{"compound": "NaCl-type lithium hydride(110) slab", "system": "thickness t = 5.6 Å", "method": "HSE06", "CBM depth below vacuum [eV]": 0.93}
{"compound": "MgZn3O4(010) slab", "space_group": "Amm2, No. 38", "system": "thickness t = 7.7 Å", "method": "LDA", "remark": "doubtful: the cell's symmetry or starting geometry may have kept it from a lower structure", "CBM depth below vacuum [eV]": 6.20}